First-principles data

nonpolar o-phase (Pbcn) Hf₀.₅Zr₀.₅O₂ (010) film with 6 layers of metal ions and vacuum on both sides, 1 H₂O adsorbed on each side of the slab per 26 Å² cell, Hf and Zr on alternating planes, indexed to a 4.9 × 5.7 × 5.2 Å bulk cell; r²SCAN+rVV10 (remark: not checked against measurements; it may have no barrier to the lower form; sensitive to the arrangement of H; only metastable); cation interlayer relaxation Δd_1,2 vs. bulk (counted from the higher-E_vac surface) -0.6 %; cation interlayer relaxation Δd_2,3 vs. bulk (counted from the higher-E_vac surface) 0.0 %; cation interlayer relaxation Δd_3,4 vs. bulk (counted from the higher-E_vac surface) 0.1 %; cation interlayer relaxation Δd_4,5 vs. bulk (counted from the higher-E_vac surface) 0.3 %; cation interlayer relaxation Δd_5,6 vs. bulk (counted from the higher-E_vac surface) 0.0 %
vacuum-separated HfO₂ (011) slab containing 8 cation planes and constructed from the non-centrosymmetric orthorhombic structure (space group Pca2_1), c-axis polarization, 37 Å² cell, 3 H₂O added to each surface, 1 H⁺ relocated from the positively poled to the negatively poled surface; r²SCAN+rVV10 (remark: not checked against measurements); interlayer relaxation between cation layers 1 and 2 relative to the bulk (numbered from the positive polar surface) -6.2 %; interlayer relaxation between cation layers 2 and 3 relative to the bulk (numbered from the positive polar surface) 2.9 %; interlayer relaxation between cation layers 3 and 4 relative to the bulk (numbered from the positive polar surface) -1.1 %; interlayer relaxation between cation layers 4 and 5 relative to the bulk (numbered from the positive polar surface) 0.5 %; interlayer relaxation between cation layers 5 and 6 relative to the bulk (numbered from the positive polar surface) -0.4 %; interlayer relaxation between cation layers 6 and 7 relative to the bulk (numbered from the positive polar surface) 1.3 %
a free-standing (111) film of 8 cation layers cut from polar orthorhombic (Pca21) ZrO2, polar axis c, in-plane lattice relaxed, with areas as cut, bare; r²SCAN+rVV10 (remark: this method missed its lab check); interlayer relaxation between cation layers 1 and 2 relative to the bulk (numbered from the positive polar surface) 0.0 %; interlayer relaxation between cation layers 2 and 3 relative to the bulk (numbered from the positive polar surface) 1.3 %; interlayer relaxation between cation layers 3 and 4 relative to the bulk (numbered from the positive polar surface) 1.2 %; interlayer relaxation between cation layers 4 and 5 relative to the bulk (numbered from the positive polar surface) 1.2 %; interlayer relaxation between cation layers 5 and 6 relative to the bulk (numbered from the positive polar surface) 1.2 %; interlayer relaxation between cation layers 6 and 7 relative to the bulk (numbered from the positive polar surface) 1.2 %